{"compound": "InSnS₂", "space_group": "P1̄", "method": "r2SCAN+rVV10", "electron effective mass for density of states calculations [m_e]": 1.7, "CB effective density of states at 300 K [cm^-3]": 5.6e+19, "splitting between the lowest and second-lowest conduction bands [eV]": 0.10, "hole effective mass [m_e]": 0.69, "hole DOS mass m_dh [m_e]": 1.5, "effective density of states in the valence band at 300 K [cm^-3]": 4.5e+19}
{"compound": "Ta3SeBr7", "space_group": "P3m1", "method": "r2SCAN+rVV10", "electron effective mass for density of states calculations [m_e]": 5.8, "CB effective density of states at 300 K [cm^-3]": 3.5e+20, "splitting between the lowest and second-lowest conduction bands [eV]": 0.94, "hole effective mass [m_e]": 6.5, "hole DOS mass m_dh [m_e]": 9.4, "effective density of states in the valence band at 300 K [cm^-3]": 7.3e+20}
{"compound": "RbK3Np2Se6", "space_group": "C2/m", "method": "r2SCAN+rVV10", "electron effective mass for density of states calculations [m_e]": 17, "CB effective density of states at 300 K [cm^-3]": 1.7e+21, "CB1–CB2 separation within the CBM spin channel [eV]": 0.09, "hole effective mass [m_e]": 1.9, "hole DOS mass m_dh [m_e]": 2.5, "effective density of states in the valence band at 300 K [cm^-3]": 1e+20}
{"compound": "BaRhPuO6", "space_group": "P-31c", "method": "r²SCAN", "electron effective mass for density of states calculations [m_e]": 12, "CB effective density of states at 300 K [cm^-3]": 1e+21, "CB1–CB2 separation within the CBM spin channel [eV]": 0.03, "hole effective mass [m_e]": 3.4, "hole DOS mass m_dh [m_e]": 5.7, "effective density of states in the valence band at 300 K [cm^-3]": 3.4e+20}
{"compound": "FrCrMo₂O₈", "space_group": "P3̄m1", "method": "r2SCAN+U", "electron effective mass for density of states calculations [m_e]": 3.0, "CB effective density of states at 300 K [cm^-3]": 1.3e+20, "CB1–CB2 separation within the CBM spin channel [eV]": 0.01, "hole effective mass [m_e]": 4.8, "hole DOS mass m_dh [m_e]": 8.2, "effective density of states in the valence band at 300 K [cm^-3]": 5.9e+20}
{"compound": "LiTlZnSe₂", "space_group": "C2/m", "method": "r²SCAN", "electron effective mass for density of states calculations [m_e]": 0.55, "CB effective density of states at 300 K [cm^-3]": 1e+19, "splitting between the lowest and second-lowest conduction bands [eV]": 0.26, "hole effective mass [m_e]": 0.70, "hole DOS mass m_dh [m_e]": 1.0, "effective density of states in the valence band at 300 K [cm^-3]": 2.5e+19}
{"compound": "LaMnGaO₅", "space_group": "Pbam", "method": "r2SCAN+U", "electron effective mass for density of states calculations [m_e]": 4.5, "CB effective density of states at 300 K [cm^-3]": 2.4e+20, "CB1–CB2 separation within the CBM spin channel [eV]": 0.00, "hole effective mass [m_e]": 3.0, "hole DOS mass m_dh [m_e]": 4.7, "effective density of states in the valence band at 300 K [cm^-3]": 2.6e+20}
{"compound": "Rb₂CuNiO₄", "space_group": "Fdd2", "method": "r2SCAN+U", "electron effective mass for density of states calculations [m_e]": 10, "CB effective density of states at 300 K [cm^-3]": 7.9e+20, "CB1–CB2 separation within the CBM spin channel [eV]": 0.00, "hole effective mass [m_e]": 3.5, "hole DOS mass m_dh [m_e]": 5.6, "effective density of states in the valence band at 300 K [cm^-3]": 3.3e+20}
{"compound": "LuTiF₆", "space_group": "Immm", "method": "r2SCAN+U", "electron effective mass for density of states calculations [m_e]": 4.5, "CB effective density of states at 300 K [cm^-3]": 2.4e+20, "CB1–CB2 separation within the CBM spin channel [eV]": 0.00, "energy of the opposite-spin conduction band minimum above the CBM [eV]": 0.64, "hole effective mass [m_e]": 15, "hole DOS mass m_dh [m_e]": 9.4}
{"compound": "Ba2Ti7O16", "space_group": "R-3", "method": "r²SCAN", "electron effective mass for density of states calculations [m_e]": 17, "CB effective density of states at 300 K [cm^-3]": 1.8e+21, "splitting between the lowest and second-lowest conduction bands [eV]": 0.00, "hole effective mass [m_e]": 3.3, "hole DOS mass m_dh [m_e]": 6.9, "effective density of states in the valence band at 300 K [cm^-3]": 4.5e+20}
{"compound": "La₃GaTe₆", "space_group": "Cmc2₁", "method": "r2SCAN+rVV10", "electron effective mass for density of states calculations [m_e]": 1.1, "CB effective density of states at 300 K [cm^-3]": 3e+19, "splitting between the lowest and second-lowest conduction bands [eV]": 0.17, "hole effective mass [m_e]": 0.58, "hole DOS mass m_dh [m_e]": 0.89, "effective density of states in the valence band at 300 K [cm^-3]": 2.1e+19}
{"compound": "C₂₆H₂₆F₆N₈O₆Si", "space_group": "P1̄", "method": "r2SCAN+rVV10", "electron effective mass for density of states calculations [m_e]": 5.8, "CB effective density of states at 300 K [cm^-3]": 3.5e+20, "splitting between the lowest and second-lowest conduction bands [eV]": 0.04, "hole effective mass [m_e]": 5.5, "hole DOS mass m_dh [m_e]": 4.8, "effective density of states in the valence band at 300 K [cm^-3]": 2.7e+20}
{"compound": "K₂Sc₂TeS₆", "space_group": "C2/m", "method": "r2SCAN+rVV10", "electron effective mass for density of states calculations [m_e]": 13, "CB effective density of states at 300 K [cm^-3]": 1.1e+21, "splitting between the lowest and second-lowest conduction bands [eV]": 0.00, "hole effective mass [m_e]": 1.3, "hole DOS mass m_dh [m_e]": 4.2, "effective density of states in the valence band at 300 K [cm^-3]": 2.1e+20}
{"compound": "WMo₂Te₄Se₂", "space_group": "P3m1", "method": "r2SCAN+rVV10", "electron effective mass for density of states calculations [m_e]": 1.1, "CB effective density of states at 300 K [cm^-3]": 3e+19, "splitting between the lowest and second-lowest conduction bands [eV]": 0.68, "hole effective mass [m_e]": 1.3, "hole DOS mass m_dh [m_e]": 2.1, "effective density of states in the valence band at 300 K [cm^-3]": 7.5e+19}
{"compound": "Ba(PF₆)Cl", "space_group": "R3m", "method": "r²SCAN", "electron effective mass for density of states calculations [m_e]": 0.64, "CB effective density of states at 300 K [cm^-3]": 1.3e+19, "splitting between the lowest and second-lowest conduction bands [eV]": 1.03, "hole DOS mass m_dh [m_e]": 33, "effective density of states in the valence band at 300 K [cm^-3]": 4.8e+21, "energy spacing of the two uppermost valence bands [eV]": 0.28}
{"compound": "Ba₃Co₂O₈", "space_group": "R3̄m", "method": "r2SCAN+U", "electron effective mass for density of states calculations [m_e]": 7.7, "CB effective density of states at 300 K [cm^-3]": 5.4e+20, "splitting between the lowest and second-lowest conduction bands [eV]": 0.02, "hole effective mass [m_e]": 5.5, "hole DOS mass m_dh [m_e]": 13, "effective density of states in the valence band at 300 K [cm^-3]": 1.2e+21}
{"compound": "NdTmS₃", "space_group": "P2₁/m", "method": "r²SCAN", "electron effective mass for density of states calculations [m_e]": 0.45, "CB effective density of states at 300 K [cm^-3]": 7.5e+18, "splitting between the lowest and second-lowest conduction bands [eV]": 0.21, "hole effective mass [m_e]": 0.79, "hole DOS mass m_dh [m_e]": 0.83, "effective density of states in the valence band at 300 K [cm^-3]": 1.9e+19}
{"compound": "Na₂Sn(OH)₆", "space_group": "R3̄", "method": "r2SCAN+rVV10", "electron effective mass for density of states calculations [m_e]": 0.45, "CB effective density of states at 300 K [cm^-3]": 7.5e+18, "splitting between the lowest and second-lowest conduction bands [eV]": 4.16, "hole effective mass [m_e]": 8.1, "hole DOS mass m_dh [m_e]": 20, "effective density of states in the valence band at 300 K [cm^-3]": 2.2e+21}
{"compound": "C₂₆H₂₆N₂S₄", "space_group": "P1", "method": "r2SCAN+rVV10", "electron effective mass for density of states calculations [m_e]": 1.9, "CB effective density of states at 300 K [cm^-3]": 6.6e+19, "splitting between the lowest and second-lowest conduction bands [eV]": 0.97, "hole effective mass [m_e]": 1.9, "hole DOS mass m_dh [m_e]": 2.7, "effective density of states in the valence band at 300 K [cm^-3]": 1.1e+20}
{"compound": "CuMnIrO6", "space_group": "C2/c", "method": "r2SCAN+U", "electron effective mass for density of states calculations [m_e]": 3.3, "CB effective density of states at 300 K [cm^-3]": 1.5e+20, "CB1–CB2 separation within the CBM spin channel [eV]": 0.05, "hole effective mass [m_e]": 2.7, "hole DOS mass m_dh [m_e]": 5.4, "effective density of states in the valence band at 300 K [cm^-3]": 3.1e+20}
{"compound": "ordered Cs₀.₅Na₀.₅VO₃", "space_group": "C2/c", "method": "r²SCAN", "electron effective mass for density of states calculations [m_e]": 5.6, "CB effective density of states at 300 K [cm^-3]": 3.3e+20, "splitting between the lowest and second-lowest conduction bands [eV]": 0.01, "hole effective mass [m_e]": 14, "hole DOS mass m_dh [m_e]": 13, "effective density of states in the valence band at 300 K [cm^-3]": 1.2e+21}
{"compound": "RbPb₂YCl₈", "space_group": "P2/m", "method": "r2SCAN+rVV10", "electron effective mass for density of states calculations [m_e]": 1.0, "CB effective density of states at 300 K [cm^-3]": 2.6e+19, "splitting between the lowest and second-lowest conduction bands [eV]": 0.45, "hole effective mass [m_e]": 2.2, "hole DOS mass m_dh [m_e]": 2.6, "effective density of states in the valence band at 300 K [cm^-3]": 1e+20}
{"compound": "NiTa₂O₆", "space_group": "P321", "method": "r2SCAN+U", "electron effective mass for density of states calculations [m_e]": 5.1, "CB effective density of states at 300 K [cm^-3]": 2.9e+20, "CB1–CB2 separation within the CBM spin channel [eV]": 0.08, "energy of the opposite-spin conduction band minimum above the CBM [eV]": 0.01, "hole effective mass [m_e]": 2.0, "hole DOS mass m_dh [m_e]": 1.8}
{"compound": "Pu₂Cl₈F", "space_group": "P1̄", "method": "r2SCAN+rVV10", "electron effective mass for density of states calculations [m_e]": 9.3, "CB effective density of states at 300 K [cm^-3]": 7.1e+20, "CB1–CB2 separation within the CBM spin channel [eV]": 0.10, "hole effective mass [m_e]": 9.8, "hole DOS mass m_dh [m_e]": 11, "effective density of states in the valence band at 300 K [cm^-3]": 8.8e+20}